DFT results

compound, space group, system, method, remark, result
Cs2Rb2OAt2, I4/mmm, "(100) surface, 11.3 Å film", r2SCAN+D4, -, electron affinity (EA) 1.53 eV
Hf3Zr3CN3, Cm, "Bi substitutional on Hf (next to 3 N), 1 out of 9", rev-vdW-DF2, doubtful: it includes the strain energy of another functional's geometry, ΔE_sub 2.29 eV
Ba8Te2SeSI4, Immm, -, SG4, -, DOS within ~0.4 eV of E_F 0.421 states/eV per atom
Hf5S5Se3Te2, Cm, "neutral S vacancy (site 3 of 5), 30-atom supercell", DFT-r2SCAN, -, calculated width of the largest electronic gap close to E_F 0.404 eV; calculated E_gap (HOMO-LUMO) 0.000 eV
Ge9Si5, Cm, "neutral Ge vacancy (site 1 of 9), 42-atom simulation cell, Si-rich chemical potentials", DFT-HSE06, doubtful: it includes the strain energy of another functional's geometry, defect formation energy 3.44 eV
PtPd3Ag2, -, "(001) slab, approximately 8 Å thick, indexed in the ordered unit cell, with Cu on the outermost Ag sites", DFT-PBEsol, -, DOS within ~0.2 eV of E_F 1.245 states/eV per atom
CsPbI2Cl, Pmn21, -, DFT-r2SCAN, -, V/N 42.4 Å^3/atom
Ir3ZnGa2, P4/mmm, "Ni substitutional on Zn, 1 out of 4", DFT-r2SCAN, -, lattice parameter a 3.011 Å; unit cell dimension c 9.005 Å; ⟨d⟩ from the doped site to its 8 NNs 2.602 Å; ΔV_atom/V_atom -0.561 %
Ta3V2Mo3, Immm, "(010) face, t_film = 11.2 Å", r2SCAN+SOC, -, DOS within ~0.2 eV of E_F 0.913 states/eV per atom
BaAuZnIn, R3m, "(11-20) surface, 4.5 Å film", DFT (LDA), doubtful: it includes the strain energy of another functional's geometry, surface energy γ 0.92 J m-2
Ti3Ta2C4, C2/m, "(001) face, t_film = 19.6 Å", DFT-r2SCAN, -, mean nearest-neighbor separation 2.099 Å; z_max − z_min of the slab's atomic positions 18.02 Å; minimum interatomic distance 2.017 Å
stannite Cu2ZnSiTe4, -, "Ge substitutional on Zn, 1 out of 4", DFT-r2SCAN, -, ΔE_sub 1.89 eV